Task: estimate the r2SCAN+U result for Pu2SeF4 in #166.
Answer: nearest-neighbour Pu–F distance 2.37 Å and nearest-neighbour Pu–Se distance 3.14 Å

Task: estimate the r2SCAN shifted to the HSE06 gap result for CuTi2O5 in #15.
Answer: refractive index (589 nm, 50° from c) 2.28, b-axis refractive index at 589 nm 2.34 and index of refraction at 589 nm along a principal axis tilted 32° from a 2.35

Q: What does r2SCAN give for YNi5 in P6/mmm?
A: The ħω_p is 4.39 eV, the rms band velocity at the Fermi level is 3.68 ×10⁵ m/s, the λ × ρ0 is 10.6 ×10⁻¹⁶ Ω m², the minimum plasma energy ħω_p is 4.17 eV, the maximum plasma frequency is 4.81 eV and the best-axis ρλ is 8.57 ×10⁻¹⁶ Ω m².

Q: What does r2SCAN+U give for Ni3Fe2V(PO4)6 in #146?
A: The theoretical band gap of the insulating spin channel is 1.47 eV.

Q: What does r2SCAN give for Li2Sr4Al2Ta2ON8 in #14?
A: The bulk-to-shear modulus ratio is 1.67, the vl is 5.43 km/s, the transverse sound velocity is 3.13 km/s, the vm is 3.48 km/s, the Debye temp. is 421 K and the glass limit of κ_lat is 1.1 W m⁻¹ K⁻¹.

Task: estimate the r2SCAN+rVV10 result for rhombohedral BiI3 in #148.
Answer: VB1–VB2 splitting 0.00 eV

Task: estimate the r2SCAN result for WFe3 in #123.
Answer: formation enthalpy 0.1 eV atom⁻¹

Task: estimate the r2SCAN result for Sc3RuPt2 in #123.
Answer: imaginary part of the interband dielectric function at 0.5 eV 57, imaginary part of the interband dielectric function at 0.75 eV 50, imaginary part of the interband dielectric function at 1 eV 40, imaginary part of the interband dielectric function at 1.25 eV 31, imaginary part of the interband dielectric function at 1.5 eV 20 and imaginary part of the interband dielectric function at 2 eV 11

Task: estimate the r2SCAN result for Cr4GaGeN2 in #187.
Answer: 3d-projected local density of states at the Fermi level per eV per chromium atom 0.82, 4s-projected local density of states at the Fermi level per eV per gallium atom 0.018, 4p-projected local density of states at the Fermi level per eV per gallium atom 0.12, 4s-projected local density of states at the Fermi level per eV per germanium atom 0.059, 4p-projected local density of states at the Fermi level per eV per germanium atom 0.37 and 2p-projected local density of states at the Fermi level per eV per nitrogen atom 0.11

Q: What does r2SCAN give for Ca4IrIn in #15?
A: The imaginary part of the interband dielectric function at 0.5 eV is 56, the imaginary part of the interband dielectric function at 0.75 eV is 50, the imaginary part of the interband dielectric function at 1 eV is 36, the imaginary part of the interband dielectric function at 1.25 eV is 26, the imaginary part of the interband dielectric function at 1.5 eV is 19 and the imaginary part of the interband dielectric function at 2 eV is 11.

Q: What does r2SCAN give for V2FePt8 in #12?
A: The formation enthalpy is -0.4 eV atom⁻¹.

Task: estimate the r2SCAN result for Sc2MnGa3 in Fmmm.
Answer: crystal density 5.59 g/cm^3